Calculated properties

formula; symmetry; method; remark; energy of mixing from Sn3Si4C3 and Ge3Si4C3 in the Cm structure [meV/atom]
Sn₂GeSi₄C₃; Cm, no. 8; LDA; doubtful: it includes the strain energy of another functional's geometry; -14.07